Simulation summary

At the DFT-PBEsol level, Ce₂PdPt₅Al₄ [#65] (constrained to the Ca₂PdPt₅Al₄ lattice) shows a maximum site-projected spin moment of 0.719 μB.